crystal  space group  functional  conduction-band effective mass at 10° from the a axis [m_0]  electron effective mass at 11° from the normal to the ab plane [m_0]  effective mass of electrons (8° from the normal to the a–c plane) [m_0]
RbTiSe2S  P-1, #2  r2SCAN+rVV10  0.86  2.2  14